Calculated properties

According to LAK, ordered Ta0.75Nb0.25B (Pm-3m) (remark: doubtful: it includes the strain energy of another functional's geometry) has a mixing energy relative to TaB and NbB in the Fm-3m structure of 0.915 meV atom⁻¹.
At the LAK level, ordered Ta0.25Nb0.75B (Pm-3m) (remark: doubtful: it includes the strain energy of another functional's geometry) shows a mixing energy relative to TaB and NbB in the Fm-3m structure of 0.823 meV atom⁻¹.